Computed values

When a free-standing (0001) film of hexagonal La2O3, space group P-3m1, 6 cation layers thick (indexed on a 3.9 × 3.9 × 6.1 Å cell, 2×2 cell, bare, doped with 1 Hf for La and 1 N for O per 53 Å² cell, dopants in the second cation layer) is calculated with PBEsol on r²SCAN+rVV10 geometries (remark: not checked against measurements), the solution energy (taking up monoclinic HfO2 and NH3 and giving off hexagonal La2O3 and H2O) is 3.133 eV per Hf and the change in the vacuum level difference across the slab relative to the undoped slab (surface closer to the dopants minus surface farther away) is 0.13 eV.